Simulation summary

We ran rev-vdW-DF2 on orthorhombic CaAu$_{5}$Ge$_{2}$ (space group Immm) and found that its average DOS within approximately ±0.2 eV of the Fermi level is 0.323 states/eV per atom.